Simulation summary

W2C (P-31m) by r2SCAN → n(W 5d) per atom summed over filled states 4.9, EF-referenced center of mass of the occupied W 5d partial DOS -3.95 eV, n(C 2p) per atom summed over filled states 3.3, EF-referenced center of mass of the occupied C 2p partial DOS -6.25 eV
monoclinic KTlOs2O8 (C2/m) by r2SCAN → n(Os 5d) per atom summed over filled states 4.8, centroid of the occupied Os 5d PDOS (E_VBM = 0) -7.32 eV, n(O 2p) per atom summed over filled states 4.7, centroid of the occupied O 2p PDOS (E_VBM = 0) -4.84 eV
Ca2RuGe2 (C2/m) by r2SCAN → n(Ru 4d) per atom summed over filled states 7.7, EF-referenced center of mass of the occupied Ru 4d partial DOS -2.12 eV, n(Ge 4s) per atom summed over filled states 1.6, EF-referenced center of mass of the occupied Ge 4s partial DOS -8.57 eV, n(Ge 4p) per atom summed over filled states 3.3, EF-referenced center of mass of the occupied Ge 4p partial DOS -2.52 eV
tetragonal Mg2Rh (I4/mmm) by r2SCAN → n(Rh 4d) per atom summed over filled states 9.0, EF-referenced center of mass of the occupied Rh 4d partial DOS -2.05 eV
monoclinic BaB2Se4 (Cc) by r2SCAN+rVV10 → n(Ba 5p) per atom summed over filled states 6.0, centroid of the occupied Ba 5p PDOS (E_VBM = 0) -12.65 eV, n(B 2p) per atom summed over filled states 2.4, n(Se 4p) per atom summed over filled states 4.5, centroid of the occupied Se 4p PDOS (E_VBM = 0) -2.38 eV
Ba6TeSe5 (C2/m) by r2SCAN+rVV10 → n(Ba 5p) per atom summed over filled states 6.0, centroid of the occupied Ba 5p PDOS (E_VBM = 0) -12.10 eV, n(Te 5s) per atom summed over filled states 1.8, centroid of the occupied Te 5s PDOS (E_VBM = 0) -8.96 eV, n(Te 5p) per atom summed over filled states 5.4, centroid of the occupied Te 5p PDOS (E_VBM = 0) -0.69 eV
hexagonal Y3PtAl3Ge2 (P-62m) by r2SCAN → n(Y 4d) per atom summed over filled states 2.2, EF-referenced center of mass of the occupied Y 4d partial DOS -2.88 eV, n(Pt 5d) per atom summed over filled states 8.9, EF-referenced center of mass of the occupied Pt 5d partial DOS -4.58 eV, n(Al 3p) per atom summed over filled states 2.2, EF-referenced center of mass of the occupied Al 3p partial DOS -3.89 eV
orthorhombic Y2GeO5 (Pnma) by r2SCAN → n(O 2p) per atom summed over filled states 5.0, centroid of the occupied O 2p PDOS (E_VBM = 0) -2.02 eV
orthorhombic La2Ru2Ga (Cmce) by r2SCAN → n(La 5d) per atom summed over filled states 2.1, EF-referenced center of mass of the occupied La 5d partial DOS -2.15 eV, n(La 4f) per atom summed over filled states 0.2, EF-referenced center of mass of the occupied La 4f partial DOS -1.58 eV, n(Ru 4d) per atom summed over filled states 7.4, EF-referenced center of mass of the occupied Ru 4d partial DOS -1.86 eV
MgZrRh (P4/nmm) by r2SCAN → n(Zr 4d) per atom summed over filled states 3.1, EF-referenced center of mass of the occupied Zr 4d partial DOS -1.90 eV, n(Rh 4d) per atom summed over filled states 8.6, EF-referenced center of mass of the occupied Rh 4d partial DOS -2.69 eV
orthorhombic Mg11Ir4In9 (Cmmm) by r2SCAN → n(Ir 5d) per atom summed over filled states 8.6, EF-referenced center of mass of the occupied Ir 5d partial DOS -2.34 eV, n(In 5s) per atom summed over filled states 1.4, EF-referenced center of mass of the occupied In 5s partial DOS -5.73 eV, n(In 5p) per atom summed over filled states 2.7, EF-referenced center of mass of the occupied In 5p partial DOS -3.21 eV
tetragonal SrPtCuSb2 (P4/nmm) by r2SCAN → n(Sb 5p) per atom summed over filled states 3.9, EF-referenced center of mass of the occupied Sb 5p partial DOS -3.51 eV